Computed values

Crystal & Space group & Theory & Remark & Alloy formation enthalpy from the Cm parent compounds Cu2CdGeSTe3 and Ag2CdGeSTe3 [meV/atom] \\
\hline
CuAgCdGeSTe3 & P1 & PBEsol+D3(BJ) & doubtful: it includes the strain energy of another functional's geometry & -2.358 \\